r2SCAN with semicore states predicts that the 12 Ga atoms in amorphous Ga-Zn mixed oxide with a molar Ga-to-Zn ratio of 1:5 (non-defective cell, melt-quench realization 1) (remark: such values missed their lab check; a learned potential made the glass) has a mean absolute C_Q(⁷¹Ga) (all sites) of 18.6 MHz and a site-averaged magnitude of the ⁷¹Ga NMR quadrupolar coupling C_Q (11 sites with 4 O in the first coordination shell) of 19.4 MHz.
r2SCAN with semicore states predicts that the 24 Ga atoms in reduced-density amorphous InGaZnO<sub>4</sub> (ρ = 4.75 g cm⁻³) (non-defective cell, melt-quench realization 8) (remark: such values missed their lab check; a learned potential made the glass) has a mean absolute C_Q(⁷¹Ga) (all sites) of 19.1 MHz and a site-averaged magnitude of the ⁷¹Ga NMR quadrupolar coupling C_Q (23 sites with 4 O in the first coordination shell) of 18.8 MHz.
LAK on r2SCAN geometries predicts that the 6 Ga atoms in amorphous multicomponent oxide with In, Ga and Zn cations in a mole ratio of 10:1:1 (non-defective cell, melt-quench realization 3) (remark: such values missed their lab check; a learned potential made the glass) has a mean absolute C_Q(⁷¹Ga) (all sites) of 11.9 MHz and a site-averaged magnitude of the ⁷¹Ga NMR quadrupolar coupling C_Q (3 sites with 5 O in the first coordination shell) of 11.0 MHz.